Formula	Symmetry	Method	Elastic shear modulus [GPa]	Young's modulus [GPa]
cubic SrPd	#221	DFT-r2SCAN	21	54